Computed values

GAM predicts that TiTa2Mn3 (P4/mmm) has a magnetization M of 0.13 μB/atom.

DFT-PBEsol gives the (100) face of CaIrGa3 (I4mm) (6.3 Å film) (remark: doubtful: the cell's symmetry or starting geometry may have kept it from a lower structure) an E_surf of 1.11 J/m².

r²SCAN-L predicts that RuIr3 (R-3m) has a D(E) averaged from about 0.2 eV below to about 0.2 eV above EF of 0.941 states/eV per atom and a ⟨vF⟩ of 6.351 10⁵ m/s.

DFT (LDA) gives a neutral Pt vacancy in Sc3Ru2Pt (P-3m1) (36-atom cell, from the pure elements) (remark: doubtful: it includes the strain energy of another functional's geometry) a formation enthalpy of 3.64 eV.

DFT-PBEsol predicts that Ti_{Ca} in Ca2MgAg4Al3 (P-4m2) (12.5% Ti) has a D(E) averaged from about 0.4 eV below to about 0.4 eV above EF of 0.478 states/eV per atom.

DFT-PBEsol predicts that Va_{Ge}^{×} (site 3 of 3) in La2Ir3RhGe4 (P-4m2) (30-atom cell, from the pure elements) has a formation enthalpy of 3.71 eV.

DFT (LDA) gives the (101) face of V2Sn (I4/mmm) (15.2 Å film) a WF of 3.84 eV.

HSE12 gives the (100) face of ScSeS (P-1) (14.9 Å film) an ionization potential of 5.23 eV.